Computed values

1. HfO₂(010) [Pbca]/orthorhombic Ag₂BaSnSe₄(001) stack: r²SCAN+rVV10 interfacial work of separation 1.17 J m⁻², shortest film–substrate distance 2.23 Å, dipole-induced potential shift at the interface -0.395 eV
2. P-3m1 HfTe2(0001) on F-43m InSb(110): r²SCAN+rVV10 (remark: this method failed a lab check: work of separation) interfacial work of separation 0.219 J m⁻²
3. pyrochlore Ca₂Nb₂O₇(110)/tetragonal ZrO₂(100) stack: r²SCAN+rVV10 interfacial work of separation 1.50 J m⁻², shortest film–substrate distance 1.95 Å, dipole-induced potential shift at the interface 0.256 eV
4. hexagonal TiSe(101̄0)/orthorhombic Hf₃AlN(021) stack: r²SCAN+rVV10 interfacial work of separation 2.47 J m⁻², shortest film–substrate distance 2.59 Å, Φ(film) − Φ(substrate) -0.335 eV
5. tetragonal FePt(100)/monoclinic NbSb₂(201̄) stack: r²SCAN+rVV10 interfacial work of separation 3.09 J m⁻², shortest film–substrate distance 2.60 Å, Φ(film) − Φ(substrate) -0.0358 eV
6. fcc Ag(100)/trigonal Nd₂O₂Se(011̄1) stack, lattice match 2: r²SCAN+rVV10 (remark: this method failed a lab check: work of separation) interfacial work of separation 0.860 J m⁻²
7. tetragonal Sn(100)/α-Pa(101) stack, lattice match 4: r²SCAN+rVV10 interfacial work of separation 2.44 J m⁻², shortest film–substrate distance 3.07 Å, Φ(film) − Φ(substrate) 0.500 eV
8. Pm-3m CsAu(110) on R-3 ZnTiO3(10-14): r²SCAN+rVV10 interfacial work of separation 0.712 J m⁻², shortest film–substrate distance 2.53 Å, dipole-induced potential shift at the interface -2.20 eV